Computed values

## α-cristobalite SiO2(101) with 4.9 single silanols per nm², reaction O-Zr(NEtMe)3* + H2O → O-Zr(NEtMe)2(OH)* + HNEtMe (co-reactant's ligand exchange; following O-H* + Zr(NEtMe)4 → O-Zr(NEtMe)3* + HNEtMe; the grafted Zr is bonded to one O and one OH of the surface), 1.63 nm² cell
rev-vdW-DF2//r2SCAN+rVV10 results
remark: not checked against measurements
energy of adsorption before reaction, with negative values for bound states: -0.72 eV
net reaction energy including product desorption, from separated reactants to separated products: -0.61 eV

## H-terminated Si(100)-(2×1) with one H per dimer atom, reaction Si-H* + MoCl5 → Si-MoCl4* + HCl (ligand exchange on a hydrogen-ended surface), 1.18 nm² surface cell
HSE06-D3(BJ)//r2SCAN+rVV10 results
remark: not checked against measurements
energy of adsorption before reaction, with negative values for bound states: -0.96 eV
net reaction energy including product desorption, from separated reactants to separated products: -0.72 eV
reaction energy from separated reactants to adsorbed products, before desorption: -0.99 eV
desorption energy of the gas-phase product: 0.27 eV